[r²SCAN ΔSCF on r²SCAN+rVV10 geometries] bare Ir(111) surface, surface Ir atom (bonded to H and 9 Ir; 0.1 Å above the adsorbate-free surface's top heavy atom) beside intact adsorbed SiH(NMe2)3, adsorbate coverage of 0.98 per nm² (remark: its lab check passed, but had no case like this; at best metastable, as a reacted form is lower): Ir 4f7/2 binding energy (referenced to the Fermi level, calibrated to one measured line) = 60.58 eV, Ir 4f7/2 BE shift from the substrate signal = -0.23 eV, Ir 4f7/2 initial-state shift vs. the substrate line = -0.33 eV, relaxation contribution to the Ir 4f7/2 chemical shift with respect to the substrate peak = 0.10 eV
[HSE06] near-interface Si DB (three Si back bonds) with extra F in HfO2/Si(001), 0.7 Å from the bottom HfO2/Si(001) interface (interface 2), on the Si side (remark: one site in one model; the site was built around H, so may be tight; a lower structure may be missing; the passivant also bonds to other atoms; not checked against measurements): binding energy (positive = bound) relative to interstitial F located 7.9 Å into the Si, with the Fermi level at the Si valence band maximum = 2.80 eV, BE vs. interstitial F at depth 7.9 Å in Si (E_F at Si midgap, positive = bound) = 2.85 eV, E_bind w.r.t. interstitial F lying 7.9 Å into the Si (ε_F = E_CBM of Si, positive if exothermic) = 2.35 eV
[r²SCAN-D4/SMD//B3LYP-D4] H3PO4-induced splitting of GeH2(SiH3)-OH (SiGe model cluster) at its Ge–O bond under aqueous conditions, associative attack at 1 molar etchant, with 3 more water molecules included explicitly (remark: this method missed its lab check; no saddle was found, so a constrained structure stands in for it): Gibbs free energy of TS2 (Ge–O bond cleavage) relative to the separated reactants at 25 °C = 15.6 kJ mol⁻¹
[harmonic transition-state theory on r²SCAN+rVV10//rev-vdW-DF2] reaction CCHCHCHC* + O* → CCHCCHC* + OH* on the Ni(111) surface (remark: the same calculation in rev-vdW-DF2 missed its lab check on barriers; a much lower path may exist): log10 of the site-normalized forward rate constant in s⁻¹ at unit coverages, 200 °C = -5.4, log10 of the site-normalized forward rate constant in s⁻¹ at unit coverages, 300 °C = -2.2, log10 of the site-normalized forward rate constant in s⁻¹ at unit coverages, 400 °C = 0.1, log10 of the site-normalized backward rate constant in s⁻¹ at unit coverages, 300 °C = 2.7
[ωB97M(2)//PBE0-D3(BJ)] gas-phase reaction Ni(Me-amd)2 → NiH(Me-amd) + CH3NC(CH3)NCH2, Me-amd: N,N'-dimethylacetamidinate (remark: not checked against measurements; far from the other functionals; a ground state's spin is unsure): 298 K enthalpy of reaction = 326.9 kJ mol⁻¹
[r²SCAN+rVV10] HfO2:Gd (6.25 cat%) in the monoclinic P21/c phase with compensating V_O on 1.56% of sites, polar-phase (111) in-plane lattice, ε_∥ = +2%, this phase in its lowest-energy epitaxial orientation, single quasirandom Hf30Gd2O63 supercell: ρ = 10.289 g/cm^3, effective polar-mode frequency = 336 1/cm
[PBE0-D3(BJ)/SMD//B3LYP-D4] aqueous cleavage of the Si-N bond of Si(NH2)2F-NHSiH3 (a cluster model of silicon nitride) by water (helped by NH4⁺), associative attack at 1 molar etchant, with 3 more water molecules included explicitly (remark: this method missed its lab check): Gibbs free energy of association of the separated reactants into the reactant complex at 25 °C = 18.3 kJ mol⁻¹, free energy of the Si–O bond-forming transition state TS1 relative to the isolated reactants at 25 °C = 41.6 kJ mol⁻¹, Gibbs free energy of the first intermediate (adduct) relative to the separated reactants at 25 °C = 31.0 kJ mol⁻¹, ΔG of TS2 vs. separated reactants (H transfer, 25 °C) = 35.5 kJ mol⁻¹, Gibbs energy ΔG of the 2nd intermediate (addition complex) relative to the infinitely separated reactants at 25 °C = 30.3 kJ mol⁻¹, ΔG(TS3, 2 H transfers) vs. separated reactants at 25 °C = 30.7 kJ mol⁻¹
[r²SCAN+rVV10] noncrystalline SiO2 surface with 4.1 OH per 100 Å², etch step (*O)2Si(OH)2 + H2O(g) → (*O)Si(OH)3 + *OH (H2O breaking the Si-O back bond, with a neighbouring group of the surface as the proton's relay; once the site has reacted with 1 H2O), reacting Si initially has O nearest neighbors at 1.61, 1.63, 1.63 and 1.63 Å and loses its bond to the one at 1.63 Å, 1.45 nm² cell (remark: one patch of a glass that a learned potential made; one site of one small amorphous model; the surface is metastable, as it has a lower form): dipole change Δμ per cell along the outward surface normal (adsorbed-product state minus starting surface) = 0.07 e Å
[LAK on r²SCAN geometries] non-crystalline Ga-Zn oxide of metal composition Ga:Zn = 1:5, O atom (bonded to 1 Ga and 3 Zn; 3.40 Å from the defect) at interstitial H (charge +1; as a hydroxyl; nearest metals Zn at 2.4 Å, Zn at 2.4 Å, Zn at 2.6 Å, Zn at 2.8 Å and Zn at 2.8 Å) (remark: such values missed their lab check; a learned potential made the glass; includes a lasting rearrangement of the glass): electric quadrupole coupling constant C_Q of the O-17 nucleus = 1.85 MHz
[PBE0-D3(BJ)/SMD//B3LYP-D4] aqueous cleavage of the Si-O bond of SiF2-O in the ring SiF2O(SiH2O) (a cluster model of strained SiO2) by water, associative route in pure H₂O, 3 explicit waters in addition to the reactants (remark: this method missed its lab check; no saddle was found, so a constrained structure stands in for it; in ωB97M-V/SMD it lies below a neighboring minimum, so is no barrier from that side): free energy of the Si–O bond-forming transition state TS1 relative to the isolated reactants at 25 °C = 23.8 kJ mol⁻¹
[B2GP-PLYP-D3(BJ)//ωB97X-D3(BJ)] gas-phase dissociative ionization e⁻ + AlCpMe2 → AlCpMe + CH3⁺ + 2 e⁻ (remark: not checked against measurements): thermodynamic threshold energy at 0 K = 13.01 eV
[r²SCAN+rVV10] Si(100) (2×1) reconstructed surface with every dimer atom capped by one H, inhibitor layer of acetic acid (bound by AcOH + H* → C2H3O2* + H2), inhibitor coverage 0.8 nm⁻² (molecules), 1.18 nm² cell (remark: this layer may not form): vacuum-aligned highest occupied level of the slab = -4.79 eV, E_CBM − E_vac of the slab = -3.14 eV
[rev-vdW-DF2//r²SCAN+rVV10] non-crystalline Ta2O5 with 4.7 surface OH groups per square nanometer, reaction O-[C5H13O2Si]* + MoO2Cl2 → O-MoO2Cl* + [C5H13O2Si]Cl at a full inhibitor layer of trimethoxy(propyl)silane (bound by Si(nPr)(OMe)3 + H* → SiC5H13O2* + CH4O; 1.6 per nm²), less one molecule per cell,, surface cell area 1.27 nm² (remark: not checked against measurements; one patch of a glass that a learned potential made; the separated products may be too high; the slab has a lower form): reaction energy between isolated reactants and isolated products = 0.59 eV
[RPBE//rev-vdW-DF2] the reaction C6H6* → cyclo[CCHCHCHCHCH]* + H* on Rh(111): activation barrier relative to the adsorbed reactant = 1.21 eV, transition-state energy referenced to the vapor-phase reactant = 0.60 eV
[harmonic transition-state theory on r²SCAN+rVV10//rev-vdW-DF2] the reaction N2* → 2 N* on Si-terminated IrSi(011) (axes b < a < c) (remark: the same calculation in rev-vdW-DF2 missed its lab check on barriers; a much lower path may exist): log10 of the forward rate constant in s⁻¹ at 200 °C = -22.5, log10 of the forward rate constant in s⁻¹ at 300 °C = -17.0, log10 of the forward rate constant in s⁻¹ at 400 °C = -13.1, log10 of the site-normalized backward rate constant in s⁻¹ at unit coverages, 300 °C = 1.0, log10 γ at 300 °C, γ = reaction probability per gas-surface collision = -28.9
[ωB97M-V/SMD//B3LYP-D4 with no outer waters and a literature proton hydration energy] the aqueous equilibrium [Al(C2H5O7P2)(H2O)4] ⇌ [Al(C2H5O7P2)(OH)(H2O)3]⁻ + H⁺, ligand, in any protonation state: 1-hydroxyethane-1,1-diphosphonate (remark: this method missed its lab check; the method's mean absolute error on like measurements is 4.1 log units): pKa (25 °C) = 3.0, standard reaction Gibbs energy at 25 °C = 17.4 kJ mol⁻¹
[rev-vdW-DF2] F loss from Ta(NH3)F4* to give Ta(NH3)F3* and F* on the N-terminated (10-11) facet of epsilon-TaN (remark: the barrier may be too low, as DFT didn't follow the whole path): Ta-F bond length in the transition state (breaking bond) = 2.70 Å, magnitude of the TS imaginary frequency with the slab atoms held fixed = 81 1/cm, net Bader charge of the adsorbate at the transition state = -0.43 e, ZPE(TS) − ZPE(reactant state) = 0.00 eV
[CCSD(T)//PBE0-D3(BJ)] the gas-phase reaction MoCl3(NMe2)2 → MoCl3(NMe2) + NMe2 (remark: not checked against measurements): bond dissociation enthalpy, ΔH_298 = 211.8 kJ mol⁻¹
[r²SCAN on r²SCAN+rVV10 geometries] unsupported 8-cation-layer (011) slab cleaved from ferroelectric o-HfO2 (Pca21), polar axis along c, 1 HF adsorbed on each surface per 37 Å² cell (remark: not checked against measurements; it may have no barrier to the lower form; sensitive to the arrangement of H; only metastable): difference in vacuum energy level, positively poled face minus negatively poled face = -2.26 eV
[DD-PBE0 on HSE06 geometries] beta-Si3N4 [P63/m], C on N's site next to interstitial O, charge 0, spin 1/2, on the N site with 3 Si at a mean 1.74 Å, about Cs symmetry: total spin population on the C atoms = 0.13 electrons, total spin population on the N atoms = 0.09 electrons, total spin population on the O atoms = 0.67 electrons, total spin population on the Si atoms = 0.11 electrons
[RPBE on r²SCAN+rVV10 geometries] one K adatom on a free-standing one-layer h-BN sheet with a single B vacancy whose 3 rim atoms are O in place of the host atoms (remark: not checked against measurements): through-sheet diffusion barrier from where the atom lands = 6.22 eV
[r2SCAN] non-crystalline Ga-Zn oxide of metal composition Ga:Zn = 1:1, Zn atom (neighbours O at 1.92, 1.96, 1.98 and 2.01 Å; nearest metal Zn at 2.92 Å; 4.99 Å from the defect) at an O vacancy (charge +1; the missing O was bonded to 2 Ga and 1 Zn; nearest metals Ga at 1.9 Å, Ga at 1.9 Å, Ga at 3.5 Å, Ga at 3.6 Å and Zn at 3.6 Å) (remark: a learned potential made the glass; the structure isn't a minimum in HSE06; this form is never the stable one in HSE06): s-like net spin within the atom's PAW radius = 0.002 electrons, p contribution to the atom's net spin in its projector augmented-wave (PAW) sphere = 0.004 electrons, net spin of d character in the atom's projector augmented-wave sphere = 0.005 electrons
[HSE06 (relaxed in HSE06)] an O vacancy in amorphous In-Ga-Zn oxide (In:Ga:Zn = 5:1:3), 168-atom sample no. 5, Fermi level at the conduction band minimum, against ½O2 (remark: a learned potential made the glass; not checked against measurements; corrected for the glass's own relaxation): formation energy at the most stable site in charge state 0 = 2.21 eV
[HISS] Ga dangling bond (backed by two As and one O) with added F near the interface of Al2O3 on cation-terminated In0.5Ga0.5As(001), 0.4 Å inside In0.5Ga0.5As from interface 1, the cation-terminated top In0.5Ga0.5As (001) surface capped by Al2O3 (remark: one site in one model; the site was built around H, so may be tight; a lower structure may be missing; not checked against measurements): E_b(F) at constant q = 0 (vs. free F atom, E_b > 0 means bound) = 5.37 eV, binding energy relative to an isolated F atom (positive if bound) with the Fermi level at the valence band maximum of In0.5Ga0.5As = 4.37 eV, binding energy relative to an isolated F atom with the Fermi level at midgap of In0.5Ga0.5As (positive = bound) = 4.79 eV, BE w.r.t. free F atom (positive = bound, E_F at In0.5Ga0.5As CB edge) = 5.20 eV